Simulation summary

At the r2SCAN meta-GGA level, a neutral native phosphorus interstitial (P$_{i}$) in Al$_2$Ga$_5$InP$_8$ (space group No. 6) (32-atom cell, from the pure elements) shows a formation energy E$_f$ of 3.7 eV.
At the r2SCAN meta-GGA level, a neutral As vacancy in CrCo5As (space group P4/mmm) (28-atom cell, from the pure elements) shows a formation energy E$_f$ of 4.2 eV.
At the r2SCAN meta-GGA level, a neutral Ga vacancy (site 2 of 2) in NaAgGa2S4 (space group I-4) (32-atom cell, from the pure elements) shows a formation energy E$_f$ of 5.4 eV.
At the HSE06 hybrid DFT level, a neutral palladium vacancy (V$_{Pd}$) (14-fold site) in Pd$_4$Ti$_3$ (space group No. 148) (28-atom cell, Ti-rich) (remark: doubtful: it includes the strain energy of another functional's geometry) shows a formation energy E$_f$ of 0.7 eV.
At the r2SCAN meta-GGA level, the neutral hydrogen interstitial (H$_{i}$) in SnSi$_2$ (space group No. 10) (24-atom cell, Si-rich) shows a formation energy E$_f$ of 1.3 eV.
At the r2SCAN meta-GGA level, a neutral Zn vacancy (site 2 of 3) in Zn6S5Se (space group P31m) (36-atom cell, from the pure elements) shows a formation energy E$_f$ of 4.3 eV.
At the PET-OMat-S (machine-learned potential) level, a neutral arsenic vacancy (V$_{As}$) (next to 4 Al) in Al$_3$GaPAs$_3$ (space group No. 25) (32-atom cell, from the pure elements) shows a formation energy E$_f$ of 3.6 eV.
At the SevenNet-0 (machine-learned potential) level, a neutral oxygen vacancy (V$_{O}$) (2-fold site) in LiKSO$_4$ (space group No. 173) (42-atom cell, from the pure elements) shows a formation energy E$_f$ of 3.1 eV.